DFT results

the gas-phase reaction Hf(OMe)4(PH3) → Hf(OMe)4 + PH3
functional: CCSD(T)//PBE0-D3(BJ)
remark: not checked against measurements
enthalpy of bond dissociation at 298 K: 10.0 kJ mol⁻¹

gas-phase reaction YCp2I → YCp2 + I
functional: CCSD(T)//PBE0-D3(BJ)
remark: not checked against measurements; the program warned about an electronic state
enthalpy of bond dissociation at 298 K: 406.5 kJ mol⁻¹

the gas-phase reaction Cu(acac)2 → Cu(acac) + acac, acac: acetylacetonato
functional: ωB97M-V//PBE0-D3(BJ)
remark: not checked against measurements
enthalpy of bond dissociation at 298 K: 292.8 kJ mol⁻¹
ΔGr at 298 K and 1 bar: 232 kJ mol⁻¹
ΔGr at 500 K and 1 bar: 188 kJ mol⁻¹
ΔGr at 700 K and 1 bar: 145 kJ mol⁻¹

gas-phase reaction SiMe3(nBu) → SiMe3 + nBu
functional: r2SCAN-D4//PBE0-D3(BJ)
enthalpy of bond dissociation at 298 K: 337.6 kJ mol⁻¹

the gas-phase reaction GeMe3(NEt2) → GeMe2(NEt2) + Me
functional: ωB97M(2)//PBE0-D3(BJ)
enthalpy of bond dissociation at 298 K: 327.7 kJ mol⁻¹

gas-phase reaction MnCp2 → MnCp + Cp
functional: ωB97M(2)//PBE0-D3(BJ)
remark: not checked against measurements; a ground state's spin is unsure
enthalpy of bond dissociation at 298 K: 294.5 kJ mol⁻¹

gas-phase reaction SiH2(NH2Me) → SiH2 + MeNH2
functional: ωB97M(2)//PBE0-D3(BJ)
remark: not checked against measurements
enthalpy of bond dissociation at 298 K: 130.7 kJ mol⁻¹

gas-phase reaction B(allyl)Cl2 → BCl2 + allyl
functional: ωB97M-V//PBE0-D3(BJ)
remark: not checked against measurements
enthalpy of bond dissociation at 298 K: 378.8 kJ mol⁻¹
ΔGr at 298 K and 1 bar: 330 kJ mol⁻¹
ΔGr at 500 K and 1 bar: 295 kJ mol⁻¹
ΔGr at 700 K and 1 bar: 260 kJ mol⁻¹

gas-phase reaction Si(tBu)(OMe)3 → Si(OMe)3 + tBu
functional: CCSD(T)//PBE0-D3(BJ)
enthalpy of bond dissociation at 298 K: 368.7 kJ mol⁻¹

gas-phase reaction AgCl(py) → AgCl + pyridine, py: pyridine
functional: ωB97M(2)//PBE0-D3(BJ)
remark: not checked against measurements
enthalpy of bond dissociation at 298 K: 138.8 kJ mol⁻¹

gas-phase reaction WCl4(NMe2)2 → WCl3(NMe2)2 + Cl
functional: r2SCAN-D4//PBE0-D3(BJ)
enthalpy of bond dissociation at 298 K: 275.1 kJ mol⁻¹

gas-phase reaction AlMe2(NEtMe) → AlMe2 + NEtMe
functional: CCSD(T)//PBE0-D3(BJ)
remark: not checked against measurements
enthalpy of bond dissociation at 298 K: 401.3 kJ mol⁻¹

the gas-phase reaction PF2 → PF + F
functional: ωB97M-V//PBE0-D3(BJ)
enthalpy of bond dissociation at 298 K: 505.5 kJ mol⁻¹
ΔGr at 298 K and 1 bar: 469 kJ mol⁻¹
ΔGr at 500 K and 1 bar: 445 kJ mol⁻¹
ΔGr at 700 K and 1 bar: 420 kJ mol⁻¹

gas-phase reaction In(NMe2)2(OH) → In(NMe2)2 + OH
functional: ωB97M-V//PBE0-D3(BJ) in PySCF
remark: not checked against measurements
enthalpy of bond dissociation at 298 K: 360.4 kJ mol⁻¹

gas-phase reaction SnMe3(OiPr) → SnMe2(OiPr) + Me
functional: r2SCAN-D4//PBE0-D3(BJ)
enthalpy of bond dissociation at 298 K: 256.9 kJ mol⁻¹

gas-phase reaction Mg(acac)2(AsH3) → Mg(acac)2 + AsH3, acac: acetylacetonato
functional: PBE0-D3(BJ)
remark: not checked against measurements; a ligand is only loosely held
enthalpy of bond dissociation at 298 K: 12.5 kJ mol⁻¹
reaction entropy at a temperature of 298 K and a pressure of 1 bar: 109 J/(mol K)

gas-phase reaction GeCl3(StBu) → GeCl3 + StBu
functional: PBE0-D3(BJ)
remark: not checked against measurements
enthalpy of bond dissociation at 298 K: 292.7 kJ mol⁻¹
reaction entropy at a temperature of 298 K and a pressure of 1 bar: 184 J/(mol K)

gas-phase reaction Ti(NMe2)3(OSiMe3) → Ti(NMe2)3 + OSiMe3
functional: ωB97M(2)//PBE0-D3(BJ)
remark: not checked against measurements
enthalpy of bond dissociation at 298 K: 531.1 kJ mol⁻¹

gas-phase reaction TaCl4(OMe) → TaCl4 + OMe
functional: CCSD(T)//PBE0-D3(BJ)
remark: not checked against measurements
enthalpy of bond dissociation at 298 K: 400.6 kJ mol⁻¹

gas-phase reaction Rh(allyl)(CO)3 → Rh(CO)3 + allyl
functional: CCSD(T)//PBE0-D3(BJ)
remark: not checked against measurements; the program warned about an electronic state
enthalpy of bond dissociation at 298 K: 249.5 kJ mol⁻¹

gas-phase reaction AlCl2(StBu) → AlCl2 + StBu
functional: ωB97M(2)//PBE0-D3(BJ)
remark: not checked against measurements
enthalpy of bond dissociation at 298 K: 373.1 kJ mol⁻¹

the gas-phase reaction LiI → Li + I
functional: CCSD(T)//PBE0-D3(BJ)
remark: not checked against measurements
enthalpy of bond dissociation at 298 K: 337.9 kJ mol⁻¹

gas-phase reaction Ca(triaz)2 → Ca(triaz) + triaz, triaz: 1,3-diisopropyltriazenido
functional: r2SCAN-D4//PBE0-D3(BJ)
remark: not checked against measurements
enthalpy of bond dissociation at 298 K: 393.8 kJ mol⁻¹

gas-phase reaction ZnCl(OMe) → Zn(OMe) + Cl
functional: r2SCAN-D4//PBE0-D3(BJ)
enthalpy of bond dissociation at 298 K: 430.0 kJ mol⁻¹